{"compound": "L12 MnNi3", "space_group": "#221", "method": "hybrid DFT (HSE06)", "mean density of states in a window of roughly ±0.4 eV centred on E_F [states/eV per atom]": 0.336, "spin polarization around the Fermi energy [%]": -31.89, "maximum local spin moment [μ_B]": 3.897, "experiment": "ordered moment = 3.18 μB (powder, for Mn, ordered, W = 0.905, neutron diffraction)"}
{"compound": "Ir4Cu3O12", "space_group": "Im-3", "method": "HSE12", "mean density of states in a window of roughly ±0.4 eV centred on E_F [states/eV per atom]": 0.341}
{"compound": "hexagonal Hf3N", "space_group": "#182", "system": "Sn-for-Hf substitution (Sn_{Hf}), sublattice concentration 1/18", "method": "optB88-vdW", "mean density of states in a window of roughly ±0.4 eV centred on E_F [states/eV per atom]": 0.560}
{"compound": "rhombohedral Sn4Bi2P", "space_group": "#166", "method": "DFT-PBEsol", "mean density of states in a window of roughly ±0.4 eV centred on E_F [states/eV per atom]": 0.449}
{"compound": "trigonal TaWMo3N5", "space_group": "#156", "system": "neutral Ta antisite on the W site (Ta_{W}), 40 atoms/cell", "method": "optB86b-vdW", "mean density of states in a window of roughly ±0.4 eV centred on E_F [states/eV per atom]": 0.459}
{"compound": "Y5Ga2Sn", "space_group": "Fmmm", "system": "neutral Sn vacancy, 32-atom cell", "method": "r2SCAN+SOC", "mean density of states in a window of roughly ±0.4 eV centred on E_F [states/eV per atom]": 0.964}
{"compound": "WC-type TaN", "system": "Sc-for-Ta substitution (Sc_{Ta}), sublattice concentration 1/18", "method": "DFT (r2SCAN)", "mean density of states in a window of roughly ±0.4 eV centred on E_F [states/eV per atom]": 0.259}
{"compound": "hexagonal YRuP", "space_group": "#189", "method": "DFT (LDA)", "mean density of states in a window of roughly ±0.4 eV centred on E_F [states/eV per atom]": 0.359}
{"compound": "tetragonal Fe3O4", "space_group": "#141", "system": "Ru-for-Fe substitution (Ru_{Fe}) (6-fold site), sublattice concentration 1/12", "method": "DFT-PBEsol", "mean density of states in a window of roughly ±0.4 eV centred on E_F [states/eV per atom]": 0.952, "spin polarization around the Fermi energy [%]": -33.93, "total spin moment m_s of the cell [μ_B]": 45.77, "maximum local spin moment [μ_B]": 3.683}
{"compound": "orthorhombic Ca2IrO4", "space_group": "#65", "system": "neutral vacancy on the Ca sublattice (V_{Ca}), 28 atoms/cell", "method": "DFT-PBEsol", "mean density of states in a window of roughly ±0.4 eV centred on E_F [states/eV per atom]": 0.506}
{"compound": "hexagonal SrNi2Ge", "space_group": "#194", "system": "neutral vacancy on the Ni sublattice (V_{Ni}), 32 atoms/cell", "method": "DFT-PBEsol", "mean density of states in a window of roughly ±0.4 eV centred on E_F [states/eV per atom]": 0.612}
{"compound": "tetragonal Zr4CuGa", "space_group": "#97", "system": "neutral Ga antisite on the Zr site (Ga_{Zr}), 24 atoms/cell", "method": "HSE12s", "mean density of states in a window of roughly ±0.4 eV centred on E_F [states/eV per atom]": 0.760}